- CH3-functionalized amorphous SiO2 (4.1 Si-CH3 per nm²), one impact of a neutral 50 eV Ar atom, incident along the normal, on a line that passes 0.98 Å from H 1.2 Å above the top and 1.54 Å from H 1.4 Å above the top, slab at 0 K, at the moment of the greatest force on the projectile: PBEsol on r²SCAN geometries (remark: not checked against measurements; one trajectory, not a mean; a learned potential made the glass) potential energy (relative to the slab at rest and the projectile far away) 9.79 eV